formula  symmetry  functional  result  measured
Te7Tl9  I4/m, no. 87  r2SCAN+rVV10  density 8.72 g/cm³; energy above competing phases 33 meV/atom; cohesive energy 2.69 eV/atom; states at Fermi level 0.18 per eV per atom  -
BGaO4Sn  Pmn21, no. 31  r2SCAN+rVV10  density 4.96 g/cm³; energy above competing phases 138 meV/atom; cohesive energy 5.46 eV/atom  -
ReRuTa3W5  P4mm, no. 99  r²SCAN  density 18.03 g/cm³; energy above competing phases 41 meV/atom; cohesive energy 7.95 eV/atom; states at Fermi level 0.53 per eV per atom  -
Na2O3S  P-3, no. 147  r²SCAN  density 2.69 g/cm³; energy above competing phases 69 meV/atom; cohesive energy 4.08 eV/atom  density 2.633 g/cm³ (given as specific gravity), cohesive energy 2364 kJ/mol (enthalpy of atomisation at 298 K)
AlInZnZr  P4/mmm, no. 123  r²SCAN  density 6.75 g/cm³; energy above competing phases 6 meV/atom; states at Fermi level 0.22 per eV per atom  -
BaRh4Sb12  Im-3, no. 204  r²SCAN  density 7.99 g/cm³; energy above competing phases 24 meV/atom; cohesive energy 3.72 eV/atom; states at Fermi level 0.47 per eV per atom  -
TmAgGe2S4  Cm  r2SCAN+rVV10  density 5.53 g/cm³  -
CsF5Hf  P4/m, no. 83  r2SCAN+rVV10  density 4.77 g/cm³; energy above competing phases 99 meV/atom; cohesive energy 5.52 eV/atom  -
PbSi2Sr2  Cmmm, no. 65  r²SCAN  density 5.21 g/cm³; energy above competing phases 19 meV/atom; cohesive energy 3.67 eV/atom; states at Fermi level 0.31 per eV per atom  -
Li3SiZn3  P-3m1, no. 164  r2SCAN+rVV10  density 3.97 g/cm³; cohesive energy 2.31 eV/atom; states at Fermi level 0.199 per eV per atom  -
Ir2LaSn2  I4/mmm, no. 139  DFT-LDA  density 11.98 g/cm³; states at Fermi level 0.42 per eV per atom  -
Al2Ba3Ge2  Immm, no. 71  r²SCAN  density 4.51 g/cm³; energy above competing phases -25 meV/atom; cohesive energy 3.59 eV/atom; states at Fermi level 0.37 per eV per atom  -